DFT results

We ran r²SCAN on Ni3Ti [C2/m, No. 12] and found that its lattice constant a is 8.750 Å, its lattice constant b is 5.053 Å and its lattice constant c is 6.836 Å. We ran GGA-PBEsol on Pt on the Fe site in Fe2MnTi3 [P4/mmm, No. 123] (dopant: Pt, 25%) and found that its lattice constant a is 2.956 Å, its lattice constant c is 8.922 Å, its mean distance from the doped site to its 8 nearest neighbours is 2.627 Å and its change in volume per atom is 3.952 %. When Mn on the Rh site in Fe5Pt2Rh [I4/mmm, No. 139] (1 out of 4) is calculated with GGA-PBEsol, the lattice constant a is 5.248 Å, the lattice constant c is 7.365 Å, the mean distance from the doped site to its 12 nearest neighbours is 2.626 Å and the change in volume per atom is -0.200 %. We ran r²SCAN on Cl substituting for O (next to 1 Cr and 2 Sc) in Sc2IrCrO8 [Cmmm] (12.5% Cl) (remark: doubtful) and found that its lattice constant a is 7.008 Å, its lattice constant b is 6.608 Å, its lattice constant c is 6.227 Å, its mean distance from the doped site to its 3 nearest neighbours is 2.375 Å and its change in volume per atom is 8.580 %. We ran r²SCAN on Ag on the Ru site in B3Ru2 [P6_3/mmc, No. 194] (1 out of 16) and found that its lattice constant a is 2.924 Å, its lattice constant c is 12.80 Å, its mean distance from the doped site to its 7 nearest neighbours is 2.279 Å and its change in volume per atom is 1.247 %. When Pd on the Au site (11-fold site) in Al2Au3Zr [P6_3/mmc, No. 194] (1 out of 18) is calculated with r²SCAN, the lattice constant a is 4.411 Å, the lattice constant c is 12.43 Å, the mean distance from the doped site to its 11 nearest neighbours is 2.807 Å and the change in volume per atom is -0.419 %. When Pt on the Co site in CoGaIrV [F-43m, No. 216] (1 out of 8) is calculated with r²SCAN, the lattice constant a is 5.954 Å, the mean distance from the doped site to its 8 nearest neighbours is 2.642 Å and the change in volume per atom is 1.168 %. When Zr on the Sc site (site 3 of 3) in ordered Sc0.375In0.375Al0.25N [C2, No. 5] (1 out of 6) is calculated with r²SCAN, the lattice constant a is 6.415 Å, the lattice constant b is 12.88 Å, the lattice constant c is 5.444 Å, the mean distance from the doped site to its 6 nearest neighbours is 2.230 Å and the change in volume per atom is 1.253 %. We ran GGA-PBEsol on In on the Si site in FeGdSi [P4/nmm, No. 129] (1 out of 8) and found that its lattice constant a is 4.040 Å, its lattice constant c is 6.582 Å, its mean distance from the doped site to its 4 nearest neighbours is 2.560 Å and its change in volume per atom is 2.926 %. When P on the O site (5-fold site) in lanthanum vanadite [Pnma, No. 62] (1 out of 24) is calculated with r²SCAN (remark: not the ground state; doubtful: the cells may differ in a second way, such as a distortion that only some of them made, so their differences needn't come from the stated change), the lattice constant a is 5.660 Å, the lattice constant b is 7.857 Å and the mean distance from the doped site to its 2 nearest neighbours is 2.178 Å. When BaSc2HfO6 [Pmc21] is calculated with r²SCAN, the lattice constant a is 8.218 Å, the lattice constant b is 5.416 Å and the lattice constant c is 5.669 Å. We ran r²SCAN on F on the B site in AsBBa2Pd6 [R-3m, No. 166] (1 out of 4) and found that its lattice constant a is 6.127 Å, its lattice constant c is 18.11 Å, its mean distance from the doped site to its 6 nearest neighbours is 2.667 Å and its change in volume per atom is 0.140 %. We ran r²SCAN on N substituting for O (site 3 of 11) in Magnéli phase Ti6O11 [P-1] (1 in 22) and found that its lattice constant a is 5.566 Å, its lattice constant b is 7.114 Å, its lattice constant c is 9.717 Å, its mean distance from the doped site to its 3 nearest neighbours is 1.896 Å and its change in volume per atom is 0.197 %. When As on the P site in lacroixite (AlFNaO4P) (1 out of 4) is calculated with HSE, the lattice constant a is 6.488 Å, the lattice constant b is 8.296 Å, the lattice constant c is 6.950 Å, the mean distance from the doped site to its 4 nearest neighbours is 1.677 Å and the change in volume per atom is 2.001 %. We ran GGA-PBEsol on NaO9Sr2Ta3 [P-3m1, No. 164] and found that its lattice constant a is 5.650 Å and its lattice constant c is 6.915 Å. We ran r²SCAN on Zr on the Ag site in chalcopyrite silver gallium selenide (1 out of 8) and found that its lattice constant a is 6.017 Å, its lattice constant c is 11.24 Å, its mean distance from the doped site to its 4 nearest neighbours is 2.656 Å and its change in volume per atom is 2.250 %. We ran r²SCAN on Tl3CO3F [P63/m] and found that its lattice constant a is 7.516 Å and its lattice constant c is 6.011 Å. When AgPd5 [P4/mmm, No. 123] is calculated with r²SCAN, the lattice constant a is 2.768 Å, the lattice constant c is 11.97 Å, the density is 11.59 g/cm³, the mean distance to the nearest neighbour is 2.765 Å and the mean distance from Ag to its 12 nearest neighbours is 2.822 Å. When KTlAu2Te2 [P-3m1] is calculated with r²SCAN, the lattice constant a is 4.704 Å, the lattice constant c is 9.659 Å, the density is 8.007 g/cm³, the mean distance to the nearest neighbour is 3.013 Å and the shortest distance between two atoms is 2.717 Å. When Mn on the Ga site (site 3 of 4) in ordered In0.2Ga0.8N [Cm, No. 8] (1 out of 12) is calculated with r²SCAN, the lattice constant a is 10.75 Å, the lattice constant b is 3.261 Å, the lattice constant c is 7.998 Å, the mean distance from the doped site to its 4 nearest neighbours is 1.983 Å and the change in volume per atom is 0.306 %. When Hf on the Ta site in Al3CoTa2 [R-3m, No. 166] (1 out of 8) is calculated with r²SCAN, the lattice constant a is 5.077 Å, the lattice constant c is 11.86 Å, the mean distance from the doped site to its 16 nearest neighbours is 2.982 Å and the change in volume per atom is 1.222 %. We ran HSE on La2YIn3Te6 [C2/m] and found that its lattice constant a is 7.887 Å, its lattice constant b is 13.65 Å, its lattice constant c is 8.513 Å, its density is 5.626 g/cm³, its mean distance to the nearest neighbour is 3.209 Å and its β of the conventional cell is 108.0 °. When Cd on the Al site in AlCsSe2 [Ama2, No. 40] (1 out of 8) is calculated with r²SCAN, the lattice constant a is 6.194 Å, the lattice constant b is 13.16 Å, the lattice constant c is 7.693 Å, the mean distance from the doped site to its 4 nearest neighbours is 2.654 Å and the change in volume per atom is 1.086 %. We ran r²SCAN on Ag on the Ni site (next to 3 Al and 9 Ni) in AlCuNi2 [R-3m, No. 166] (dopant: Ag, 6.25%) and found that its lattice constant a is 2.614 Å, its lattice constant c is 48.26 Å, its mean distance from the doped site to its 12 nearest neighbours is 2.596 Å and its change in volume per atom is 2.199 %.